bare W(110), W atom (bonded to 6 F) of intact adsorbed WF6, coverage 0.88 per nm²
functional: r²SCAN+rVV10
remark: at best metastable, as a reacted form is lower
minimum bond distance r<sub>min</sub>(W–F): 1.84 Å
length of the longest tungsten–fluorine bond: 2.05 Å
perpendicular height above the outermost heavy atom of the adsorbate-free substrate: 2.7 Å

clean (-111)-oriented monoclinic HfO<sub>2</sub> surface, W atom (in F5W; bonded to 5 F, and to 2 O of the surface) of the adsorbed product of the step WF6 → WF5* + F*, adsorbate coverage of 0.76 per nm²
functional: r²SCAN+rVV10
remark: the product may have lower forms
minimum bond distance r<sub>min</sub>(W–F): 1.84 Å
length of the longest tungsten–fluorine bond: 2.13 Å
shortest W(adsorbate)–O(surface) bond length: 1.88 Å
largest W(adsorbate)–O(surface) bond distance: 2.00 Å
perpendicular height above the outermost heavy atom of the adsorbate-free substrate: 1.1 Å